Crystal; System; Functional; ∠(Cp_cent–Mn–N) [deg]
gaseous MnCp(CO)2(NH3); name: amminedicarbonyl(cyclopentadienyl)manganese; ωB97X-D3(BJ); 121